| compound | space group | system | functional | remark | result |
|---|---|---|---|---|---|
| Ir2CoNi | I-4m2 | - | MACE-MPA-0 (machine-learned potential) | - | lowest optical phonon at the zone centre (negative if imaginary) 122.2 cm⁻¹ |
| CaZn2Al2 | P4/nmm | Sn substituting for Zn (5-fold site), 25% Sn | DFT (LDA) | - | density of states within about 0.4 eV of the Fermi level 0.287 states/eV per atom |
| MoNi2Cu | P4/mmm | - | DFT-HSE06 | - | density of states within about 0.2 eV of the Fermi level 0.481 states/eV per atom; mean Fermi velocity 5.180 10⁵ m/s |
| WIr2Al8(001) slab | Immm | 16.5 Å film | HSEsol+SOC | doubtful: it includes the strain energy of another functional's geometry | surface energy 2.16 J/m2 |
| Sr2PdIn2Sn4 | I4/mmm | - | DFT-PBEsol | - | density of states within about 0.2 eV of the Fermi level 0.526 states/eV per atom; shear modulus (Hill average) 10.40 GPa; Young's modulus (Hill average) 29.29 GPa; elastic constant C11 66.31 GPa; elastic constant C12 54.94 GPa; elastic constant C13 40.41 GPa |
| Pu (plutonium) | Fddd | (010) surface plane, 6.9 Å film | DFT-r2SCAN | - | mean distance to the nearest neighbour 2.319 Å; distance between the film's outermost nuclei 5.338 Å; shortest distance between two atoms 2.295 Å |
| Mg2YAg | Cmcm | - | DFT-PBEsol | - | density of states within about 0.4 eV of the Fermi level 0.636 states/eV per atom |
| Na3Ba3PBi2 | P31m | Na_Ba^0, 27-atom cell, from the pure elements | SevenNet-0 (machine-learned potential) | - | formation energy 1.39 eV |
| Mn2RuC6N6 | P-31m | N_C^0, 30-atom cell | DFT-HSE06 | - | mean outward shift of the defect site's first shell of neighbours -0.114 Å; largest shift of a host atom 0.381 Å |
| SrMgAu5 | I-4m2 | - | rev-vdW-DF2 | doubtful: it includes the strain energy of another functional's geometry | formation energy -0.54 eV/atom |
| Tl2PdFBr3 | Amm2 | S_Br (site 1 of 2), 1 in 12 | DFT (LDA) | doubtful: it includes the strain energy of another functional's geometry | substitution energy 1.56 eV |
| Ni2AlO4 | I41/amd | Co_Al, 1 in 4 | r²SCAN+rVV10 | - | density of states within about 0.4 eV of the Fermi level 0.413 states/eV per atom; spin polarisation near the Fermi level 88.96 %; net spin moment of the cell 14 μB; largest spin moment on one atom 2.239 μB |
| Sc3GaO | P63/mmc | Al_Ga, 1 in 6 | PET-OMAD-S (machine-learned potential) | - | substitution energy 0.34 eV |
| Cs2CuMnCl6 | I4/mmm | (100) surface, 14.4 Å film | DFT-r2SCAN | - | mean distance to the nearest neighbour 2.551 Å; distance between the film's outermost nuclei 14.34 Å; shortest distance between two atoms 2.210 Å |
| Y3ScTe8 | C2 | - | DFT-r2SCAN | - | density 6.122 g/cm³; mean distance to the nearest neighbour 2.990 Å; lattice constant a 7.286 Å; lattice constant b 14.36 Å; lattice constant c 7.367 Å; β of the conventional cell 110.3 ° |
| scandium aluminate perovskite | Pnma | Rh_Sc, 1 in 8 | DFT-HSE06 | - | lattice constant a 5.213 Å; lattice constant b 7.209 Å; lattice constant c 4.934 Å; change in volume per atom 0.229 % |
| ordered W0.6Mo0.4S1.2Se0.8 | Cm | ultrathin sheet, 1 layer | rVV10 | - | electron effective mass 0.44 m_e |
| VSe2H | R3m | ultrathin sheet, 5 layers | HSE06+D3(BJ) | doubtful | electron affinity 4.15 eV |
| ordered Hf0.5Zr0.5VS4 | C2/m | - | r²SCAN+D3(BJ) | - | magnetic moment 0.17 μB/atom |
| TaPt2Ni | Pmmn | (100) surface, 11.0 Å film | r²SCAN+rVV10 | - | surface energy 2.56 J/m2 |
| BaCa2Mg2Sn2 | R-3m | Pb_Mg, 1 in 8 | DFT (LDA) | - | density of states within about 0.4 eV of the Fermi level 0.330 states/eV per atom |
| V2Ti2O7 | C2/m | - | DFT-PBEsol | - | magnetic moment 0.36 μB/atom |
| Sn4PSe3(100) slab | I4/mmm | 14.5 Å film | HISS | - | density of states within about 0.2 eV of the Fermi level 0.238 states/eV per atom |
| AuInTe2 | P21 | (100) surface, 6.8 Å film | optB88-vdW | doubtful: it includes the strain energy of another functional's geometry | surface energy 0.18 J/m2 |